Calculated properties

formula, functional, remark, result
amorphous (Al2O3)0.504(BaO)0.496, r²SCAN+rVV10, a learned potential made the glass, mass density 3.907 g/cc; E-modulus 70.6 GPa; average number of nearest neighbors per cation 5.05; average bond length 2.235 Å; formation energy per atom -3.23 eV atom⁻¹
amorphous (Al2O3)0.432(Y2O3)0.263(HfO2)0.305, r²SCAN+rVV10, a learned potential made the glass, mass density 5.167 g/cc; E-modulus 132 GPa; average number of nearest neighbors per cation 5.46; average bond length 2.059 Å; formation energy per atom -3.52 eV atom⁻¹
amorphous (Al2O3)0.342(CaO)0.362(BaO)0.295, r²SCAN, a learned potential made the glass, total dielectric constant (electronic + ionic) 12.1
amorphous (SiO2)0.87(MgO)0.13, r²SCAN, a learned potential made the glass, total dielectric constant (electronic + ionic) 4.40
amorphous (Al2O3)0.658(La2O3)0.144(TiO2)0.198, r²SCAN, a learned potential made the glass, total dielectric constant (electronic + ionic) 13.4
amorphous Si75C25 (ρ = 2.141 g/cm³), r²SCAN+rVV10, a learned potential made the glass, E-modulus 107 GPa; average bond length 2.159 Å; formation energy per atom 0.342 eV atom⁻¹; hydrostatic pressure -4.9 GPa
amorphous Ge37As17Se46, r²SCAN+rVV10, a learned potential made the glass, mass density 4.612 g/cc; E-modulus 27.3 GPa; average atomic coordination 2.89; average bond length 2.439 Å; formation energy per atom -0.101 eV atom⁻¹
amorphous Ge32As17Se51, r²SCAN+rVV10, a learned potential made the glass, mass density 4.534 g/cc; E-modulus 23.1 GPa; average atomic coordination 2.78; average bond length 2.430 Å; formation energy per atom -0.116 eV atom⁻¹
amorphous Ge24Sb18Te58, r²SCAN, a learned potential made the glass, total dielectric constant (electronic + ionic) 36.4
amorphous (HfO2)0.88(MgO)0.12, r²SCAN with HSE06's shift, a learned potential made the glass, theoretical Tauc band gap 5.50 eV; n(633 nm) 2.062
amorphous (SiO2)0.639(BaO)0.314(P2O5)0.047, r²SCAN, a learned potential made the glass, total dielectric constant (electronic + ionic) 7.52
amorphous (HfO2)0.78(Sc2O3)0.22, r²SCAN+rVV10, a learned potential made the glass, mass density 7.635 g/cc; E-modulus 137 GPa; average number of nearest neighbors per cation 6.19; average bond length 2.107 Å; formation energy per atom -3.75 eV atom⁻¹